formula  symmetry  case  method  remark  result
complexation equilibrium [Pd(C₂O₄)(H₂O)₂](aq) + C₂O₄²⁻(aq) ⇌ [Pd(C₂O₄)₂]²⁻(aq) + 2 H₂O  -  ligand, in any protonation state: oxalate  r2SCAN-D4/SMD//B3LYP-D4 with 12 explicit outer waters  the same calculation in ωB97M-V/SMD missed its lab check; the method's mean absolute error on like measurements is 2.9 log units  log10 K_assoc at T = 25 °C 4.4
gas-phase conversion of Nb(CH₃O)₅ to Nb(CH₃O)₄(HCOO) via protonolysis by HCOOH with release of CH₃OH  -  -  PW6B95-D3(BJ)//ωB97X-D3(BJ)  the same calculation in ωB97M-V missed its lab check on transition metals' reaction enthalpies  enthalpy of reaction at 298 K -47.1 kJ/mol
loss of H⁺ from [Mg(C₂H₇O₇P₂)(H₂O)₄]⁺ to give [Mg(C₂H₆O₇P₂)(H₂O)₄] in water  -  ligand, in any protonation state: 1-hydroxyethane-1,1-diphosphonate  PBE0-D3(BJ)/SMD//B3LYP-D4 with 12 explicit outer waters  the same calculation in ωB97M-V/SMD missed its lab check; the method's mean absolute error on like measurements is 2.2 log units  dissociation constant (pKa, 25 °C) -2.2
wurtzite ZnO  P6₃mc, no. 186  N–Li complex (N_O–Liᵢ), charge +1, spin 1/2, about Cs symmetry, nucleus: Zn with 3 O at 1.91 to 2.08 Å, 1 N at 1.96 Å and 1 Li at 2.38 Å, 1.96 Å from the atom with the most spin, mean of 2 alike  PBEsol on HSE06 geometries  -  ⁶⁷Zn electric quadrupole coupling e²qQ/h 25.6 MHz; atomic spin population (Voronoi partitioning) 0.012 electrons
TiN  Fm3̄m, no. 225  atomic Cu adsorbate on the (100)-oriented surface, unreconstructed, with the step along [010], on the vicinal (501) surface with terraces 10.5 Å wide, one Cu per 8.4 Å of step, with Cu at the step, bonded to 1 Ti of the step's edge and 1 Ti of the step's foot  DFT (PBEsol)  not checked against measurements; on a coarse k-mesh; may be a saddle  energy above the most favorable binding site at the step 0.60 eV
Si dangling bond with three Si back-bonds in the near-interface region of Si(001) covered by HfO₂  -  0.7 Å into the Si from interface 2, the lower (001) face of Si against HfO2, total charge 0, reaction: Si-H → bare Si + H on a nearby anion  HSE06 + transition-state theory with a kT/h prefactor  one path at one site in one model; this method missed its lab check  log10 kf (kf in s⁻¹, ZPE-corrected) at 125 °C -2.0; log10 kf (kf in s⁻¹, ZPE-corrected) at 400 °C 4.3
BN  -  struck N lattice atom, hexagonal BN structure, bonded to 3 B, 192-atom cell at 0 K, at r2SCAN+rVV10's lattice, kicked along [0 -1 1 0.32], 63° from pointing at a bonded neighbour, on a line that passes 1.2 Å from the B atom 2.6 Å ahead, one trajectory after a recoil of 24.8 eV  PBEsol on r2SCAN geometries  not checked against measurements  trajectory maximum of E_pot − E_pot(perfect crystal) 18.89 eV
zinc-blende BP  F-43m  Cr on B's site, charge -1, no free-carrier scattering, 1e20 defects/cm³  r2SCAN + T-matrix and Boltzmann transport  this method missed its lab check on dopants that give free carriers  mean phonon-defect scattering rate τ⁻¹ at 1.5 THz from the mass perturbation VM alone 0.065 ns⁻¹; mean phonon-defect scattering rate τ⁻¹ at 2 THz from the mass perturbation VM alone 0.22 ns⁻¹; mean phonon-defect scattering rate τ⁻¹ at 3 THz from the mass perturbation VM alone 1.4 ns⁻¹; mean phonon-defect scattering rate τ⁻¹ at 4 THz from the mass perturbation VM alone 6.8 ns⁻¹; mean phonon-defect scattering rate τ⁻¹ at 6 THz from the mass perturbation VM alone 130 ns⁻¹; mean phonon-defect scattering rate τ⁻¹ at 8 THz from the mass perturbation VM alone 82 ns⁻¹
amorphous HfO2 on amorphous InGaZn4O7  -  Hf atom (bonded to 7 O at 1.96 to 2.43 Å; 1.9 Å from the defect's centre; 4.8 Å into the amorphous HfO2 from the interface) at an O vacancy (charge +2; 3.7 Å into the amorphous HfO2 from the interface) in a stack  PBEsol ΔSCF on HSE06 geometries  atoms' shifts narrowly missed their lab check; one small model of the interface; includes a wider rearrangement of the stack; atoms move off their sites; the defect has rebonded away from its first site; the frozen core made Hf's shifts 21% too large in test molecules  Hf 4f core-level shift with respect to the mean binding energy in the interior of a-HfO₂ without the defect 0.50 eV; initial-state contribution to the Hf 4f core-level shift relative to the mean line position inside defect-free amorphous HfO₂ 0.54 eV; final-state contribution to the Hf 4f core-level shift relative to the mean line inside defect-free amorphous HfO₂ -0.04 eV
abstraction reaction Si(CH₃)₄ + NH₂ → Si(CH₂)(CH₃)₃ + NH₃ in the gas phase  -  -  CCSD(T)//ωB97X-D3(BJ)  -  enthalpy of reaction at 298 K -24.0 kJ/mol
oxygen vacancy (V_O) close to the interface of SnO(001) with amorphous Al₂O₃  -  2.8 Å into the SnO from interface 2, at a site bonded to 4 Sn  HSE06+D3(BJ)  one site in one model; one charge is only metastable; not converged with the cell's size; this method missed its lab check  Fermi level position above the SnO VBM where the stable charge state changes between +2 and +1 -0.13 eV; EC − Et (+2/+1, SnO) 0.37 eV; (+2/+1) charge transition level above the VBM of amorphous Al₂O₃ 3.17 eV; trap level (+2/+1) below EC of a-Al₂O₃ 2.27 eV
monoclinic HfO₂  P2₁/c, no. 14  Sn–O complex (Sn_Hf–Oᵢ), charge +1, spin 1/2, about C1 symmetry, nucleus: Hf with 8 O at 2.09 to 2.27 Å, 2.16 Å from the atom with the most spin  HSE06 hybrid DFT  the isotropic part lacks core polarization  principal component of A(¹⁷⁷Hf) with the smallest absolute value -15.5 MHz; principal component of A(¹⁷⁷Hf) with the second-largest magnitude -16.3 MHz; ¹⁷⁷Hf principal hyperfine coupling constant (largest in magnitude) -17.4 MHz
a-InGaZnO (In:Ga:Zn = 4:2:3)  -  O atom (bonded to 1 In and 2 Ga; 3.73 Å from the defect) at an O vacancy with one H 2.2 Å away (charge -1; as H on metal; the missing O was bonded to 2 In and 2 Ga; the metals nearest to the vacant site are In at 1.5 Å, Zn at 1.7 Å, In at 2.3 Å, Ga at 2.8 Å and Ga at 3.7 Å)  r2SCAN meta-GGA  not checked against measurements; a learned potential made the glass; metals trap two of the electrons, and in HSE06 such forms are almost never as stable as charge +1; without the cell's charged background, about 0.2 eV higher per unit of positive charge; with the core hole its sign may differ  initial-state O 1s core-level binding energy shift relative to the O average in the defect-free film -0.54 eV; initial-state O 1s core-level binding energy shift relative to the same atom in the defect-free structure -0.14 eV
AlH(CH₃)₂Cl(ads) → Al(CH₃)₂Cl(ads) + H(ads) on RuAl(110) with mixed Al/Ru termination  -  -  harmonic transition-state theory on r2SCAN+rVV10//rev-vdW-DF2  the same calculation in rev-vdW-DF2 missed its lab check on barriers; the saddle is mainly another motion than the bond's breaking; the slab's lower magnetic state isn't used; further bonds break past the saddle  lg(k_fwd/s⁻¹) at 200 °C 11.3; lg(k_fwd/s⁻¹) at 300 °C 11.5; lg(k_fwd/s⁻¹) at 400 °C 11.7; log10 of the reverse rate constant in s⁻¹ at 300 °C, per site at unit coverages 6.7
gas-phase reaction Fe(triaz)3 → Fe(triaz)2 + triaz  -  triaz: 1,3-diisopropyltriazenido  a collision-limit estimate on ωB97M(2)//PBE0-D3(BJ)  not checked against measurements; the functionals disagree widely; far from the other functionals; a ground state's spin is unsure  log10 of an upper bound on the high-pressure rate constant in s⁻¹ at 300 °C 0.5
splitting of Ti(CH₃)₂* into Ti(CH₃)* + CH₃* on the mixed silicon/titanium-terminated Ti₅Si₃(0001) surface  -  -  harmonic transition-state theory on RPBE//rev-vdW-DF2  the program warned about an electronic state  lg(k_fwd/s⁻¹) at 200 °C 5.2; lg(k_fwd/s⁻¹) at 300 °C 6.5; lg(k_fwd/s⁻¹) at 400 °C 7.4; log10 of the reverse rate constant in s⁻¹ at 300 °C, per site at unit coverages 3.6
α-cristobalite SiO2(101) with 4.9 single silanols per nm²  -  band of the Si-O stretch of OH bonded to Si (mixed with the bend of CH bonded to two C and Hf; the lower in wavenumber of 2 such; 2 modes per cell) at the reacting site after the step O-H* + HfCp(NMe2)3 → O-Hf(C5H5)(NMe2)2* + HNMe2, 1.6 nm² cell  DFT (PBEsol)  not checked against measurements; the product may have lower forms  infrared intensity per cell for polarization perpendicular to the surface 87 km/mol
NiSi  Pnma, no. 62  one added atom of iron, having taken the site of one Ni, which it pushed off  PBEsol on r2SCAN geometries  -  atomic magnetic moment of iron 0 Bohr magnetons
gaseous CoCp(CO)(py)  -  name: carbonyl(cyclopentadienyl)(pyridine)cobalt  ωB97M-V//ωB97X-D3(BJ)  a ground state's spin is unsure  energy of the relaxed cation relative to the cation at the neutral geometry -0.63 eV
gaseous ZnEt(iPr)  -  name: ethyl(isopropyl)zinc  binary-encounter-Bethe (BEB) theory on G0W0 levels//ωB97X-D3(BJ)  not checked against measurements  energy of the electron-impact ionisation cross-section maximum 76 eV
aniline adsorbed on a free monolayer of MoSe2  -  coverage 0.66 per nm², intact  rev-vdW-DF2//r2SCAN+rVV10  not checked against measurements  Ead (negative values indicate attraction to the surface) -0.57 eV
step Al(acac)_ad → Al_ad + acac_ad on the Pt(111) slab  -  acac: acetylacetonate  harmonic transition-state theory on r2SCAN+rVV10//rev-vdW-DF2  the same calculation in rev-vdW-DF2 missed its lab check on barriers  lg(k_fwd/s⁻¹) at 200 °C -13.0; lg(k_fwd/s⁻¹) at 300 °C -8.5; lg(k_fwd/s⁻¹) at 400 °C -5.4; log10 of the reverse rate constant in s⁻¹ at 300 °C, per site at unit coverages 10.5
H₂O* + I* → HI* + OH* on Mo/Si-terminated tetragonal MoSi₂(110)  -  -  rev-vdW-DF2  -  O-H bond length in the transition state (breaking bond) 1.68 Å; r(H···I) of the newly forming bond in the transition structure 1.71 Å; absolute value of the transition-state imaginary frequency, frozen slab 116 cm⁻¹; net Bader charge on the adsorbate in the activated complex -0.70 e; ZPE(TS) − ZPE(reactant state) -0.13 eV
aqueous conversion of [Fe(C6H4O2)(OH)(H2O)2]⁻ (distorted trigonal bipyramidal, quintet, ligand bound by 2 phenolic O) to [Fe(C6H4O2)(OH)]⁻ (trigonal planar, quintet, ligand bound by 2 phenolic O)  -  balanced by liquid water; ligand, in any protonation state: catecholate  LC-ωPBE-D3(BJ)/SMD//B3LYP-D4 with no outer waters  not checked against measurements  standard Gibbs energy change (ΔG°, 25 °C) -4.0 kJ/mol